When the band of the symmetric Si-C stretch of CH3 bonded to Si (mixed with the symmetric Si-O stretch of O bonded to two Si; one mode per cell) at the reacting site before the step O-SiMe3* + SiCl4 → O-SiCl3* + SiMe3Cl (earlier: SiMe3(NMe2) binds at O-H and loses NMe2 as HNMe2) on Q³ α-cristobalite SiO2(101) surface (4.9 SiOH nm⁻²) (simulation cell of 1.6 nm²) is calculated with PBEsol (remark: not checked against measurements; less sure, as it couples to atoms that were held), the IR intensity per cell from the dynamic dipole normal to the surface is 5.0 km/mol.